[transition-state theory on ωB97M-V//r2SCAN+rVV10] a-SiO₂ with an OH site density of 4.1 sites/nm², reaction O-H* + HfCl4 → O-HfCl3* + HCl at a full inhibitor layer of CF3COOH (bound by CF3COOH + OH* → C2O2F3* + H2O; 3.4 per nm²), A = 1.45 nm², P = 10 Pa (remark: not checked against measurements; one patch of a glass that a learned potential made; the slab has a lower form; with estimated vibrations): Arrhenius parameter Ea for the rate constant from the adsorbed state at 250 °C = 1.26 eV, log k (base 10, k in s⁻¹) for the surface reaction from the adsorbed state at 250 °C = 0.9, log10 of the backward rate constant (s⁻¹) at 250 °C = 11.9, base-10 logarithm of the reactive sticking coefficient, 250 °C = -9.6